Task: estimate the HSE result for V_Si near the SiO₂/4H-SiC(11̄00) interface (on the 4H-SiC side, 2.8 Å from interface 1, site with 4 C nearest neighbors) (remark: one site in one model; the defect moves or rebonds away from this site; this method missed its lab check).
Answer: isotropic C1̄3 hyperfine parameter of the atom with the largest spin population, charge +1 124.7 MHz